## AlN(10-10), with one NH2 on each top Al and one H on each top N, band of the N-H stretch of NH bonded to Al and Hf (one mode per cell) at the reacting site after the step N-H* + N-Hf(NH2)3* → (N)2Hf(NH2)2* + NH3 (earlier: HfCl4 binds at N-H and loses Cl as HCl, then NH3 replaces the grafted group's Cl with NH2, releasing HCl (three times)), 0.9 nm² cell
r²SCAN+rVV10 results
remark: the product may have lower forms
average length of the stretching bonds: 1.012 angstrom
Cartesian interatomic force constant along the bond: 42.4 eV/Å²

## clean silicon (001) 2×1 surface under an equibiaxial in-plane strain of +3.0%, neutral N atom on Si's site, 2.51 nm² cell
rev-vdW-DF2//r²SCAN+rVV10 results
remark: r2SCAN+rVV10 missed its lab check; a bare dimer is flat rather than buckled in some state; a structure isn't fully relaxed; includes a rearrangement of the surface; on this stretched face a flat dimer may be lower
layer-9-to-top-layer segregation energy, negative values favour segregation: -2.29 eV
E_seg(9→4), inter-row site, negative = favourable: 0.03 eV
energy change on moving the atom from the ninth to the fourth layer, beneath a dimer row: -1.75 eV

## Al(N(CH3)2)2F adsorbed on Al-terminated Ni2Al3(10-11)
rev-vdW-DF2 results
shortest adsorbate-surface Al-Al bond length: 2.54 angstrom
d(N_ads–Al_surf), shortest: 2.02 angstrom
r(Al–N) within the adsorbate: 1.99 angstrom
longest carbon-nitrogen bond length in the adsorbate: 1.49 angstrom
r(Al–F) within the adsorbate: 1.70 angstrom

## Ge(100)-(2×1):H,SH (one of each per dimer, SH at the same end of every dimer in a row), band of the rock of CH3 bonded to N (mixed with the antisymmetric N-C stretch of CH3 bonded to N; the 3rd highest in wavenumber of 3 such; 6 modes per cell) at the reacting site after the step S-H* + Hf(NMe2)4 → S-Hf(NMe2)3* + HNMe2, 1.3 nm² cell
PBEsol results
remark: not checked against measurements; the product may have lower forms; rough, from few k-points
in-plane IR intensity per cell (x + y): 11 km/mol

## single Si atom adsorbed on clean ZrN(100)
transition-state theory on r²SCAN+rVV10 results
remark: this method missed its lab check on barriers; the program warned about an electronic state
k_hop per path along the easiest direction (T = 25 °C): 1.2e-23 s⁻¹
k_hop per path along the easiest direction (T = 100 °C): 1.8e-16 s⁻¹
k_hop per path along the easiest direction (T = 250 °C): 3e-08 s⁻¹
k_hop per path along the easiest direction (T = 400 °C): 0.0011 s⁻¹

## the aqueous cleavage of the Si-Ge bond of Si(GeH3)(OH)2-GeH3 (a cluster model of SiGe) by F⁻, 1 further explicit water, etchant at 1 mol/L, associative path
ωB97M-V/SMD//B3LYP-D4 results
remark: this method missed its lab check; with so few waters the barrier may be far off; ωB97M-V's barriers for Ge and SiGe are far above those from measured etch rates
gas-phase electronic contribution to ΔG‡ at 25 °C: 22.2 kJ/mol
continuum solvation correction ΔΔG_solv to the free-energy barrier at 25 °C: -3.2 kJ/mol
ZPE contribution to ΔG‡ at 25 °C: -0.9 kJ/mol
thermal enthalpy correction to ΔG‡ (excluding ZPE) at 25 °C: -0.2 kJ/mol
entropy correction (-TΔS) to the Gibbs activation energy at 25 °C: 1.2 kJ/mol

## H2O + In(NH2)2(NH3)(NHIn(NH2)2(NH3)) → In(OH)(NH2)2(NH3) + In(NH2)3(NH3) (in water), undissociated molecules at 1 mol/L in pure water, no explicit solvent
LC-ωPBE-D3(BJ)/SMD//B3LYP-D4 results
remark: checked against only a few measurements
reaction free energy at 25 °C: -19.7 kJ/mol

## NiSi (nickel monosilicide) in Pnma, vacancy-mediated migration of platinum, starting from Pt on Si's site and a vacancy of Si, whose lowest pair has Pt moved to Ni's site, axes b < a < c
PBEsol on r²SCAN geometries results
remark: not checked against measurements; may not be converged with the cell's size; the host rearranges differently round the pair and the lone vacancy
vacancy–solute binding energy, positive for attraction: 0.56 eV